Calculated properties

| Compound | Space group | Case | Method | Remark | Result |
|---|---|---|---|---|---|
| InGa4YN6 | P3m1 | -1% biaxial strain in the (0001) plane | GLLB-SC | - | calculated band gap 1.7 eV |
| yttrium sesquiselenide (Y₂Se₃) | - | two-dimensional (2D) nanosheet | GGA-PBEsol | - | ionization energy 6.7 eV |
| ordered Ba₀.₅Sr₀.₅HfO₃ | No. 123 | - | GLLB-SC | - | electron effective mass 0.56 mₑ |
| W2SSe3 | P3m1 | - | rev-vdW-DF2 | - | electron effective mass 0.49 mₑ |
| lanthanum titanium iron silicide LaTiFe₄Si₄ | No. 12 | uniaxial strain ε = -1.5% along [010] | BLYP | doubtful | magnetic moment per atom 0.1 μB/atom |
| SnCO₄ | No. 9 | - | HSE06@PBE | - | calculated band gap 3.4 eV |
| scandium bismuth iron oxide ScBiFe₂O₆ | No. 146 | - | SevenNet-l3i5 (machine-learned potential) | - | shear modulus (VRH average) 58.13 GPa; E_Hill 152.8 GPa; elastic stiffness coefficient c11 248.3 GPa; elastic stiffness coefficient c12 129.1 GPa; elastic stiffness coefficient c13 85.87 GPa; elastic stiffness coefficient c33 172.5 GPa |
| GaAlAsSb | P3m1 | -0.8% biaxial strain in the (0001) plane | DFT-LDA | without LO-TO splitting | highest Γ-point phonon frequency 338 cm⁻¹ |
| W2Mo2Ru3Rh | Pm | - | r²SCAN | - | length of lattice vector a 6.530 Å; lattice constant b 2.762 Å; unit-cell edge length c 6.532 Å; density 13.65 g/cc; mean NN distance 2.726 Å; angle β between the conventional lattice vectors a and c 94.37 deg |
| NbMoS₃Se | No. 156 | - | GFN1-xTB (tight binding) | doubtful: it relaxed to a cell whose proportions differ from the given one's by over 8% | cell volume per atom 17 Å3/atom |
| Li2TaNbO6 | R3 | -2.25% biaxial strain in the (11-20) plane | GGA-PBEsol | - | length of lattice vector a 5.070 Å; unit-cell edge length c 13.48 Å; density 6.257 g/cc; mean NN distance 1.917 Å; shortest bond length from Nb to its first coordination sphere 1.885 Å; maximum first-shell bond length around niobium 2.091 Å |
| Al3P2As | P3m1 | +2.25% shear strain between [1-100] and [11-20] | GGA-PBEsol | - | energy difference ΔE with respect to the unstrained lattice 1.606 meV atom⁻¹; shear stress τ 1.075 GPa |
| Fe₂Co₂PdPtMnNi | No. 160 | P = 12 GPa | MACE-MPA-0 (machine-learned potential) | - | cell volume per atom 12 Å3/atom |
| Sb3GaSe4Te2 | - | sheet, +1.5% biaxial strain in its plane | GGA-PBE | - | lowest zone-centre optic mode frequency (negative when imaginary) 23.25 cm⁻¹ |
| lead tin titanium oxide Pb₂SnTi₃O₉ | No. 164 | - | SevenNet-0 (machine-learned potential) | - | formation energy -2.3 eV per atom |
| rutile SnO2 | P42/mnm | +2% biaxial strain in the (001) plane | GGA-PBE | - | lowest zone-centre optic mode frequency (negative when imaginary) 125.6 cm⁻¹ |
| NbCoCu | Imma | +1.6% biaxial strain in the (001) plane | DFT-LDA | - | D(E) averaged from about 0.2 eV below to about 0.2 eV above EF 1.345 states/eV per atom; largest local magnetic moment (spin contribution) 0.000 Bohr magnetons |
| ordered Ga₀.₅Al₀.₅Bi | No. 115 | uniaxial strain ε = -2% along [001] | GGA-PBE | - | energy difference ΔE with respect to the unstrained lattice 1.513 meV atom⁻¹; uniaxial stress σ (positive in tension) -0.717 GPa |
| Li₄SrCS | No. 187 | - | GGA-PBEsol | doubtful: the gap is so narrow that the bands may be inverted | electron effective mass 0.26 mₑ |
| ordered Sn₀.₂₅Ge₀.₂₅Si₀.₅O₂ | No. 65 | P = 10 GPa | GGA-PBEsol | - | electron effective mass 0.33 mₑ |
| ScZn₂Se₃F | No. 187 | - | GGA-PBEsol | - | density 5.997 g/cc; mean NN distance 2.482 Å; length of lattice vector a 3.729 Å; unit-cell edge length c 9.926 Å; average first-shell bond length around the Se site 2.769 Å |
| ordered TiSnS₂.₅Se₁.₅ | No. 6 | keeping the Zr₂Sn₂S₅Se₃ lattice | DFT-LDA | - | D(E) averaged from about 0.4 eV below to about 0.4 eV above EF 0.332 states/eV per atom |
| ZrTi3O8 | C222 | -1.5% uniaxial strain along [001] | GGA-PBEsol | - | length of lattice vector a 5.440 Å; lattice constant b 9.958 Å; unit-cell edge length c 5.333 Å; density 4.171 g/cc; mean NN distance 1.933 Å; shortest bond length from Zr to its first coordination sphere 2.037 Å |
| WRuIrCo | Pmmm | - | LAK | - | formation energy 0.0 eV per atom |